| crystal | space group | system | method | remark | ΔQ (+3/+2) [amu^½ Å] | largest single-atom relaxation between charge states +3 and +2 [Å] |
|---|---|---|---|---|---|---|
| ZrSiO4 | I41/amd | N on O's site, net spin 2 μB at charge +3 and 1 μB at charge +2, in a metastable form at charge +2 | DD-r2SCAN | one charge is never the lowest (negative U); the same atoms are lower as another defect | 3.75 | 0.60 |